Computed values

LuSbO4 (space group P2/c, monoclinic), (11-1)-oriented surface | DFT-r2SCAN | surface formation energy 1.1 J m-2
InW2N5 (space group Pbam, orthorhombic) | DFT-r2SCAN | mass density 7.58 g/cm³ | decomposition energy ΔE_d (compound minus competing phases) 96 meV atom⁻¹ | crystal binding energy relative to isolated atoms 5.57 eV atom⁻¹
Ru2P2Se (space group Pbcn, orthorhombic) | r²SCAN+rVV10 | formation energy -0.4 eV atom⁻¹
InSb (space group Pnnm, orthorhombic) | HSE06 with spin-orbit coupling | signed inversion gap at the HSE06 level (positive if normal, negative if inverted) -0.18 eV
YFeBe (space group Pnma, orthorhombic) | DFT-r2SCAN | net spin moment 0.0 μB/atom
TiMo4Mn3 (space group R-3m, rhombohedral), (10-10)-oriented surface | DFT-r2SCAN | surface formation energy 2.5 J m-2
WMn2 (space group P63/mmc, hexagonal) | DFT-r2SCAN | modulus of rigidity (G) 120 GPa | modulus of elasticity 288 GPa
CuSn2Bi3 (space group Imm2) | r²SCAN+rVV10 | mass density 7.50 g/cm³ | decomposition energy ΔE_d (compound minus competing phases) 172 meV atom⁻¹ | crystal binding energy relative to isolated atoms 2.95 eV atom⁻¹ | D(E_F) 0.16 per eV per atom
Cr3BeP2 (space group Pmc21) | DFT-r2SCAN | formation energy -0.4 eV atom⁻¹
TaNb4Mn4P4 (space group I4/m), (110) surface | DFT-r2SCAN | surface formation energy 1.9 J m-2
ZnAl2Se4 (space group Imma, orthorhombic) | DD-RSH-CAM with spin-orbit coupling | theoretical electronic band gap 0.5 eV [experiment: ZnAl2Se4 (phase not stated): band gap 3.68 eV (single crystal, 10 K, direct, A exciton series limit, E||c, excitonic reflection spectra)]
Mn3IrAl (space group P212121, orthorhombic), (102)-oriented surface | DFT-r2SCAN | surface formation energy 1.9 J m-2
ScTi4Co3Pd12 (space group R3m, rhombohedral), double counting: fixed, bands: pbesol, kelvin: 600 | PBEsol+DMFT at 600 K with a fixed double counting, paramagnetic | paramagnetic DMFT band gap 0.0 eV | m*/m_band (DMFT) 1.80 | γ_DMFT per f.u. 83.7 mJ/(mol K²) | maximum persistent local magnetic moment along one axis in the paramagnetic state (DMFT) 0.72 Bohr magnetons | largest DMFT instantaneous on-site magnetic moment (z component) 1.62 Bohr magnetons
PdCuC (space group P3, trigonal) | DFT-r2SCAN | net spin moment 0.0 μB/atom
LaSn3Si3 (space group P4/nmm, tetragonal) | DFT-r2SCAN | theoretical electronic band gap 0.0 eV
CaF2 (space group P6/mmm, hexagonal) | an optimally tuned hybrid (PBE-based) | theoretical lowest direct band gap minus fundamental band gap from the optimally tuned hybrid 0.37 eV | tuned short-range Fock exchange fraction α 44.9 % | Wannier spread Ω of the orbital used for tuning 0.63 Å²
MnFe (space group R-3m, rhombohedral) | DFT-r2SCAN | modulus of rigidity (G) 59 GPa | modulus of elasticity 152 GPa
L12 Ni3Sn (space group Pm-3m, cubic) | DFT-r2SCAN | modulus of rigidity (G) 86 GPa | modulus of elasticity 224 GPa
La2MnIrN4 (space group P3121, trigonal) | DFT-r2SCAN | average volume per atom 14 Å³/atom
Zn4SnO5 (space group R-3m) | r²SCAN+rVV10 | mass density 6.47 g/cm³ | decomposition energy ΔE_d (compound minus competing phases) 242 meV atom⁻¹ | crystal binding energy relative to isolated atoms 3.83 eV atom⁻¹ | D(E_F) 0.31 per eV per atom
Y4CoPd3Sb4 (space group P-43m, cubic) | r²SCAN+rVV10 | largest local moment 1.29 Bohr magnetons | saturation magnetic polarisation J_s 0.00 T | absolute spin polarisation at the Fermi level 0.00 % | energetic preference for ferromagnetism over the lowest-lying alternative ordering -11 meV per magnetic atom
TeO3 (space group Pm-3m, cubic) | r²SCAN+rVV10 | mass density 5.49 g/cm³ | crystal binding energy relative to isolated atoms 3.57 eV atom⁻¹ | D(E_F) 0.227 per eV per atom [experiment: TeO3 (R-3c): density 5.07 g/cm³]
PrY3H6 (space group R-3m, rhombohedral) | r²SCANh | weight fraction released as H2 in the first step 1.46 %
Cu5GaO3S (space group P21/c, monoclinic) | r²SCAN+rVV10 | formation energy -0.7 eV atom⁻¹